Calculated properties

- ABC-type thermal ALD of Mo on Mo(110) (A = MoOCl3, B = NH3, C = H2), doses: 10 Pa for 2 s then 100 Pa for 10 s then 100 Pa for 10 s, with 5 s purges: a mean-field microkinetic model on rev-vdW-DF2 (worse than guessing on published processes) (remark: this model missed its lab check; saturation is unsure, as dense layers rebuild the surface; by-products leave only because the model's crowding weakens their binding; unlimited, CVD-like growth from an endless supply of gas, with solid Mo2N favoured) net GPC (Mo, 400 °C) 0.58 atoms/nm²